An O atom (bonded to 2 In, 1 Ga and 1 Zn at 1.86 to 2.35 Å) in amorphous InGaZnO4 (defect-free, quenched sample 7) was studied in r²SCAN (remark: such values missed their lab check; a learned potential made the glass), where its NQCC C_Q for ¹⁷O equals 3.41 MHz and its quadrupole asymmetry parameter η equals 0.64.